Calculated properties

formula; space group; case; functional; result
Cd3PBi; Cmme, no. 67; at 2 GPa; PBE; theoretical band gap 0.00 eV
AgY2KO4; C2/m, no. 12; -2.4% biaxial strain in the (010) plane; PBEsol; "longest center-to-vertex distance in the Ag coordination polyhedron 2.641 angstrom; out-of-plane strain ε⊥ for the (010) orientation 1.599 %"